Task: estimate the r²SCAN+rVV10 result for Cs3CePa3Se8 [R-3m, no. 166].
Answer: V/N 35 Å³ per atom

Task: estimate the r²SCAN+rVV10 result for C8H18N4O4 [P21/c, no. 14].
Answer: V/N 8 Å³ per atom

Q: What does r²SCAN+rVV10 give for YHgTe2 [P-1, no. 2]?
A: The V/N is 34 Å³ per atom.

Task: estimate the DFT-r2SCAN result for Zr2Ni2Si3 [Cmcm, no. 63].
Answer: V/N 15 Å³ per atom

Task: estimate the DFT-r2SCAN result for SrLa3Rh4O12 [Pm, no. 6].
Answer: V/N 12 Å³ per atom

Q: What does r²SCAN+rVV10 give for CsSrAlSe3 [Cmcm, no. 63]?
A: The V/N is 33 Å³ per atom.

Q: What does r²SCAN+rVV10 give for LaPt4Bi12 [Im-3, no. 204]?
A: The V/N is 29 Å³ per atom.

Q: What does r²SCAN+rVV10 give for ordered LaAs0.5P0.5 [P4/mmm, no. 123]?
A: The V/N is 29 Å³ per atom.

Q: What does DFT-r2SCAN give for RhPdCuAl [F-43m, no. 216]?
A: The V/N is 13 Å³ per atom.

Q: What does r²SCAN+U give for Na2VCl6 [P21/c, no. 14]?
A: The V/N is 23 Å³ per atom.

Q: What does r²SCAN+rVV10 give for Rb2CaBe2Se4 [C2/m]?
A: The V/N is 25 Å³ per atom.

Task: estimate the DFT-r2SCAN result for Sc4NiAl [F-43m, no. 216].
Answer: V/N 20 Å³ per atom

Q: What does DFT-r2SCAN give for Zr3Fe8Ge [R3m, no. 160]?
A: The V/N is 14 Å³ per atom.

Q: What does r²SCAN+rVV10 give for KCaBeCl5 [C2/c, no. 15]?
A: The V/N is 26 Å³ per atom.

Q: What does DFT-r2SCAN give for Ba2SrAu3 [P-3m1, no. 164]?
A: The V/N is 30 Å³ per atom.

Task: estimate the DFT-r2SCAN result for Li3Pm2ErS6 [C2/m].
Answer: V/N 21 Å³ per atom

Q: What does r²SCAN+U give for Na3UO4 [P2/c]?
A: The V/N is 14 Å³ per atom.

Task: estimate the DFT-r2SCAN result for Sc4SiCBi [Cmcm].
Answer: V/N 20 Å³ per atom

Q: What does r²SCAN+rVV10 give for Sr2SnBiN [P4/mmm, no. 123]?
A: The V/N is 26 Å³ per atom.

Q: What does DFT-r2SCAN give for MoNiPt2 [Pmmm]?
A: The V/N is 14 Å³ per atom.

Q: What does r²SCAN+rVV10 give for C15H17FeI2N2O3 [P-1, no. 2]?
A: The V/N is 11 Å³ per atom.

Task: estimate the DFT-r2SCAN result for ScInS2 [P63/mmc, no. 194].
Answer: V/N 23 Å³ per atom

Task: estimate the DFT-r2SCAN result for Sr3Rh6Bi5 [Pmmn, no. 59].
Answer: V/N 24 Å³ per atom

Task: estimate the DFT-r2SCAN result for Ag4MnSe4 [I-42m, no. 121].
Answer: V/N 22 Å³ per atom